DFT results

low-density amorphous InGaZnO₄ (4.75 g/cm³), O atom (neighbours Ga at 1.84 Å (which has 3 O), In at 2.14 Å (5 O), In at 2.17 Å (5 O); 2.83 Å from the defect) at interstitial H (charge -1; as H on metal; nearest metals Ga at 1.6 Å, Zn at 2.1 Å, Ga at 3.2 Å, Zn at 3.4 Å and In at 3.7 Å) | HSE06 on r2SCAN geometries (remark: such values missed their lab check; a learned potential made the glass; usually not the lowest form at this charge; the sign means little, as η is near 1) | quadrupole coupling C_Q of ¹⁷O: 4.48 MHz | field-gradient asymmetry η: 0.80
amorphous InGaZnO_x (In/Ga/Zn molar ratio 1/3/2), O atom (neighbours Ga at 1.83 Å (which has 3 O), Zn at 1.89 Å (4 O), Zn at 2.08 Å (4 O); 2.8 Å from the defect) at an O vacancy holding two H (charge 0; as two H on metals; the missing O was bonded to 2 Ga and 1 Zn; nearest metals Ga at 1.7 Å, Zn at 2.0 Å, Ga at 2.0 Å, Ga at 3.1 Å and In at 3.4 Å) | HSE06 on r2SCAN geometries (remark: such values missed their lab check; a learned potential made the glass) | quadrupole coupling C_Q of ¹⁷O: 3.70 MHz | field-gradient asymmetry η: 0.41
amorphous InGaZnO_x (In/Ga/Zn molar ratio 3/1/2), O atom (bonded to 3 In and 1 Zn; 2.60 Å from the defect) at interstitial H (charge -1; as H on metal; nearest metals In at 1.7 Å, Zn at 2.4 Å, Zn at 2.4 Å, Zn at 2.5 Å and In at 2.8 Å) | r2SCAN (remark: such values missed their lab check; a learned potential made the glass; usually not the lowest form at this charge) | quadrupole coupling C_Q of ¹⁷O: -1.28 MHz | field-gradient asymmetry η: 0.56
amorphous In-Ga-Zn oxide (In:Ga:Zn = 2:1:1), O atom (bonded to 1 In, 1 Ga and 1 Zn; 2.45 Å from the defect) at an O vacancy holding two H (charge 0; as two H on metals; the missing O was bonded to 1 In, 1 Ga and 2 Zn; nearest metals In at 1.9 Å, Ga at 2.0 Å, Zn at 2.1 Å, Zn at 2.2 Å and Zn at 3.6 Å) | r2SCAN (remark: such values missed their lab check; a learned potential made the glass) | quadrupole coupling C_Q of ¹⁷O: 3.88 MHz | field-gradient asymmetry η: 0.24
amorphous In-Ga-Zn oxide (In:Ga:Zn = 1:1:2), O atom (bonded to 1 Ga and 2 Zn at 1.83 to 1.93 Å), defect-free, quenched sample 4 | LAK on r2SCAN geometries (remark: such values missed their lab check; a learned potential made the glass) | quadrupole coupling C_Q of ¹⁷O: 4.82 MHz